monoclinic TiNbS₄ (titanium niobium sulfide) in P2/m | LDA | volume 17.7 Å³/atom
tetragonal Zr₂Si (zirconium silicide) in I4/mcm, tungsten replacing zirconium (W_Zr), 1/16 substitution | PET-MAD-S 1.6 (machine-learned potential) | substitution energy 1.35 eV
tetragonal SrRuAgP (strontium ruthenium silver phosphide) in P4/nmm, (100) surface plane, 4.0 Å slab | r2SCAN | mean distance to the nearest neighbour 2.594 Å | distance between the film's outermost nuclei 2.363 Å | shortest distance between two atoms 2.240 Å
hexagonal Hf-Cu compound HfCu₂(112̄0) surface in P6/mmm, 10.6 Å slab | HSE03 | work function 4.12 eV
rhombohedral In₇N₂P₂Sb₃ in R3m, neutral indium vacancy defect (Vac_In) (site 5 of 7), 42-atom supercell | TASK | density of states within about 0.4 eV of the Fermi level 0.240 states/eV per atom
cubic Hf-Pd-Ag-In compound HfPdAgIn in F4̄3m, zinc replacing indium (Zn_In), 1/8 substitution | r2SCAN | lattice constant a 6.602 Å | mean distance from the doped site to its 8 nearest neighbours 2.776 Å | change in volume per atom -1.048 %
Sc4SnGeSe2 in P2/m | PET-OMAD-S (machine-learned potential) | volume 21.1 Å³/atom
Sr2TlSbO6 in R-3, neutral O vacancy, 30-atom cell, from the pure elements | PBEsol | formation energy 2.46 eV
monoclinic In₃Ga₂P₄As in Cm, tin replacing gallium (Sn_Ga) (site 2 of 2), 1/6 substitution | PET-OMAD-S+D3(BJ) (machine-learned potential) | substitution energy 0.66 eV
tetragonal Ni-Al compound Ni₇Al(100) surface in I4/mmm, 3.5 Å slab | PET-OMat-S (machine-learned potential) | surface energy 2.28 J/m2
tetragonal Sr₂ScSbO₆ in I4/m, neutral antimony-on-strontium antisite (Sb_Sr), 30-atom supercell | PBEsol (remark: doubtful) | net spin moment of the cell 0.500 μB | largest spin moment on one atom 0.111 μB
monoclinic HfTiTe₄ (hafnium titanium telluride) in P2/m | r²SCAN+D3(BJ) | volume 28.8 Å³/atom
Cs2K2ZnBi2 in R-3m | r2SCAN | volume 49.6 Å³/atom
MgPb3S3Se in P1, neutral Mg vacancy, 32-atom cell | AM05 | calculated widest gap near the Fermi level 1.026 eV | calculated gap between filled and empty levels 0.000 eV
tetragonal Ta-Mn-Fe compound Ta₅Mn₄Fe(110) surface in P4/mmm, 6.4 Å slab | r2SCAN (remark: doubtful) | work function 4.69 eV
orthorhombic Cr-Ru-Pt compound CrRuPt₄ in Amm2 | r2SCAN (remark: doubtful) | volume 14.9 Å³/atom
monoclinic Nb₂O₂F₃(001) surface in C2/c, 10.7 Å slab | r2SCAN | surface energy 1.03 J/m2
orthorhombic La₅Si₂Te in Fmmm, neutral tellurium vacancy defect (Vac_Te), 32-atom supercell | PBEsol | mean outward shift of the defect site's first shell of neighbours -0.064 Å | largest shift of a host atom 0.575 Å
rhombohedral Sr-Rh-Ga compound Sr₂RhGa(112̄0) surface in R3m, 6.4 Å slab | r2SCAN | calculated band gap 0.00 eV
monoclinic Sc₃ZrO₆ (scandium zirconium oxide) in P2₁/m, neutral oxygen vacancy defect (Vac_O) (site 4 of 6), 40-site supercell, all Δμ = 0 relative to the elemental phases | r2SCAN | formation energy 6.39 eV
RhCu5 in C2/m, (010) surface, 5.4 Å film | r²SCAN+SOC | density of states within about 0.2 eV of the Fermi level 0.572 states/eV per atom
tetragonal Sc-Ni-Zn compound Sc₄Ni₅Zn in P4/mmm, neutral carbon at an interstitial site (Cᵢ), 40-site supercell, all Δμ = 0 relative to the elemental phases | PBEsol (remark: doubtful) | formation energy -0.22 eV
MgSc2Al9 in P4/mmm, Hf substituting for Sc, 1 in 8 | PBEsol | density of states within about 0.4 eV of the Fermi level 0.393 states/eV per atom
monoclinic In₃Ga₂Al₃P₈ (indium gallium aluminum phosphide) in Pm | r2SCAN | lattice constant a 6.885 Å | lattice constant b 3.981 Å | lattice constant c 13.24 Å
orthorhombic CaPbO₃ (calcium lead oxide) in Pnma, (001) surface plane, 8.5 Å slab | MS0 | electron affinity 5.14 eV
Cd3STe2 in P3m1, Ag substituting for Cd (next to 1 S and 3 Te), 8.33% Ag | r2SCAN | lattice constant a 4.431 Å | lattice constant c 11.07 Å | mean distance from the doped site to its 4 nearest neighbours 2.696 Å | change in volume per atom -1.242 %
tetragonal Mn-Pd-Al compound MnPd₃Al₄(110) surface in P4/mmm, 6.3 Å slab | HSE06 | magnetic moment 0.46 μB/atom
triclinic W₂CrTeO₁₂ in P1, neutral tungsten vacancy defect (Vac_W) (5-fold site), 32-site supercell, all Δμ = 0 relative to the elemental phases | r²SCAN+rVV10 (remark: doubtful: it includes the strain energy of another functional's geometry) | formation energy 17.61 eV
ZnSb2Te in R3m, Se substituting for Te, 1 in 7 | r²SCAN50 | calculated widest gap near the Fermi level 1.901 eV | calculated gap between filled and empty levels 1.901 eV
triclinic Mg₅ZnGe₃O₁₂ in P1 | HSE06 (remark: doubtful: it includes the strain energy of another functional's geometry) | energy of mixing from Zn2GeO4 and Mg2GeO4 in the R-3 structure -1.301 meV/atom
orthorhombic LuScHfO₅ (lutetium scandium hafnium oxide) in Cmc2₁, nitrogen replacing oxygen (N_O) (site 2 of 5), 1/20 substitution | PBEsol | calculated widest gap near the Fermi level 3.934 eV | calculated gap between filled and empty levels 0.094 eV
trigonal BaNbP₂O₈ in P3̄m1 | HSE06 | density of states within about 0.4 eV of the Fermi level 0.235 states/eV per atom